Simulation summary

trigonal Ga$_4$TeSe$_2$S (space group P3m1) | PBE0 | calculated smallest direct gap 1.915 eV
GaAlAs2 (space group R3m), on the lattice of GaAlP2 | PBEsol (remark: doubtful: the gap is so narrow that the bands may be crossed or inverted) | calculated smallest direct gap 0.723 eV